[r2SCAN, averaged at 300 K] GaSn2Br4Cl (I4/mcm, No. 140): average hole effective mass = 1.97 m0
[r2SCAN+rVV10, averaged at 300 K] ordered CrSI0.5Cl0.5 (Pmm2, No. 25): average hole effective mass = 1.20 m0
[r2SCAN, averaged at 300 K] LiGe2N3 (Cmc21): average hole effective mass = 2.27 m0
[r2SCAN+rVV10, averaged at 300 K] TlSe-type TlInS2: average hole effective mass = 0.57 m0
[r2SCAN, averaged at 300 K] LiSbS2 (Fd-3m, No. 227): average hole effective mass = 1.18 m0
[a calculation of effective masses (r2SCAN on HSE06's structure, without spin-orbit coupling)] Li5Al3Si2P2 (P-4m2, No. 115): average hole effective mass = 0.36 m0, electron effective mass for density of states calculations = 0.48 m0, lightest principal electron mass = 0.28 m0, heaviest principal electron mass = 0.94 m0, energy separation to the next conduction band at the CBM = 0.76 eV, density of states effective mass of holes m_dh = 1.13 m0
[a calculation of effective masses (r2SCAN on HSE06's structure, without spin-orbit coupling)] double perovskite Ba2CdTeO6: average hole effective mass = 2.52 m0, electron effective mass for density of states calculations = 0.26 m0, lightest principal electron mass = 0.27 m0, heaviest principal electron mass = 0.27 m0, energy separation to the next conduction band at the CBM = 3.52 eV, density of states effective mass of holes m_dh = 7.75 m0
[r2SCAN+rVV10, averaged at 300 K] CrSI (F-43m, No. 216): average hole effective mass = 3.10 m0